Simulation summary

Task: estimate the HSE06 result for Li6MgHf2Zr2N8 (R-3m).
Answer: calculated smallest direct gap 3.51 eV and calculated electronic band gap Eg with SOC included 2.60 eV

Q: What does r2SCAN give for W7Ti2CsSi18N36 (P-6m2, hexagonal)?
A: The mass density is 4.91 g/cm³, the energy relative to the most stable decomposition products is 33 meV/atom, the energy of cohesion is 6.17 eV atom⁻¹ and the total density of states (TDOS) at EF is 0.13 per eV per atom.

Task: estimate the r2SCAN result for a (0 0 1)-oriented Pt5Fe3Si surface (P4/mmm, tetragonal).
Answer: surface energy σ 1.63 J/m2

Q: What does HSE06 give for BiCsO2 (C2/c, monoclinic)?
A: The calculated Eg is 3.39 eV.

Q: What does r²SCAN+U give for TiWO10P2 (Pmn2_1, orthorhombic) (element: O)?
A: The O vacancy formation energy E_vac at the surface is 3.44 eV.

Q: What does r2SCAN give for RuPdO4 (Cmmm, orthorhombic)?
A: The formation energy is -0.84 eV atom⁻¹.

Q: What does DD-r²SCANH with spin-orbit coupling give for ordered ZnPtW1.5Mo0.5S8 (Cmm2, orthorhombic)?
A: The difference between the lowest direct and fundamental band gaps (E_dir − Eg) in DD-r2SCANH is 0.12 eV.

Task: estimate the r2SCAN result for Be2CuCo (P4/mmm, tetragonal).
Answer: formation energy -0.19 eV atom⁻¹

Task: estimate the r2SCAN result for TiYSi (P4/nmm, tetragonal).
Answer: largest atomic magnetic moment 0.70 Bohr magnetons, μ0M 0.04 T, modulus of the electron spin polarization P(EF) 23 % and energetic preference for ferromagnetism over the lowest-lying alternative ordering -5 meV per magnetic atom

Task: estimate the r2SCAN result for ScTiNiSi2 (Pmmn).
Answer: formation energy -0.78 eV atom⁻¹

Q: What does r2SCAN give for a (10-10)-oriented HfMgAs2 surface (P-3m1, trigonal)?
A: The surface energy σ is 1.03 J/m2.

Task: estimate the r2SCAN result for a (1 0 1)-oriented TaLi4Sb11O32 surface (Fmmm, orthorhombic).
Answer: surface energy σ 0.95 J/m2